Computed values

With LDA (VWN), we obtain for Sn2PbSi (space group Pmm2) (+1.5% biaxial strain in the (001) plane) (remark: doubtful) a density of states within about 0.2 eV of the Fermi energy of 0.154 states/eV per atom.